First-principles data

Within DFT (PBEsol), a 2D form of CrCl3 (both in-plane lattice constants changed by +1.5%) is found to have an ionization potential of 6.51 eV.

A 2D form of SnPtS4 (both in-plane lattice constants changed by +0.5%) was studied in DFT (PBE), where its ionization potential equals 6.18 eV.

A 2D form of GeSb2STe3 (in-plane uniaxial ε = -1.5%, ⊥ shortest lattice translation) was studied in DFT (PBEsol) (remark: doubtful), where its ionization potential equals 4.84 eV.

Within DFT (PBE), a 2D form of Sb2SeTe2 (uniaxially strained by +1% along a shortest lattice vector) is found to have an ionization potential of 5.07 eV.

Within r2SCAN meta-GGA, a sheet of CaH2O2 (+3% biaxial strain in its plane) is found to have an ionization potential of 5.23 eV.

Within DFT (PBE), a 2D form of Hf3Se5Te (uniaxially strained by +0.8% along a shortest lattice vector) is found to have an ionization potential of 5.32 eV.

Within DFT (PBEsol), a 2D form of Ga2BiSb3Te9 (remark: doubtful) is found to have an ionization potential of 5.04 eV.

Within DFT (PBE), a 2D form of PbO (in-plane uniaxial ε = -1.5%, ⊥ shortest lattice translation) is found to have an ionization potential of 4.52 eV.

A 2D form of ZrTiSeS3O2 (both in-plane lattice constants changed by +1%) was studied in DFT (PBEsol) (remark: doubtful), where its ionization potential equals 5.32 eV.

Within DFT (PBE), a sheet of TiZr2S6 (-1.2% uniaxial strain in its plane, at right angles to a shortest lattice vector) is found to have an ionization potential of 6.08 eV.

Within r2SCAN meta-GGA, a sheet of GeSnSe4 is found to have an ionization potential of 6.00 eV.

A 2D form of WSeTe was studied in r2SCAN meta-GGA, where its ionization potential equals 4.99 eV.

Within PBE0@PBE, a sheet of Al2InGaTeSe3 (-1% biaxial strain in its plane) (remark: doubtful) is found to have an ionization potential of 6.42 eV.

Within DFT-LDA, a sheet of CdZnCl4 is found to have an ionization potential of 8.11 eV.

Within HSE06@PBE, a 2D form of ZnGeBr6 (at the lattice parameters of CdGeBr6) is found to have an ionization potential of 7.93 eV.

A sheet of SnBiSbSe4 was studied in r2SCAN meta-GGA (remark: doubtful), where its ionization potential equals 5.67 eV.

Within DFT (PBEsol), a 2D form of Ge2PBr (both in-plane lattice constants changed by +2%) is found to have an ionization potential of 5.46 eV.

Within DFT-LDA, a 2D form of Mg2Cd2I5Cl3 (both in-plane lattice constants changed by +4%) is found to have an ionization potential of 6.44 eV.

A 2D form of SnSe2 was studied in DFT (PBE), where its ionization potential equals 6.21 eV.

A 2D form of In3GaSe3S (both in-plane lattice constants changed by +1.2%) was studied in HSE06@PBE (remark: doubtful), where its ionization potential equals 6.30 eV.

Within DFT (PBE), a 2D form of MoSeTe is found to have an ionization potential of 4.98 eV.

A 2D form of CrFeBr6 was studied in HSE06 hybrid DFT (remark: not the ground state; doubtful), where its ionization potential equals 7.43 eV.

Within DFT (PBEsol), a 2D form of WSe2 (both in-plane lattice constants changed by -1%) is found to have an ionization potential of 5.10 eV.

A sheet of Sn3SO6 was studied in DFT-LDA, where its ionization potential equals 5.82 eV.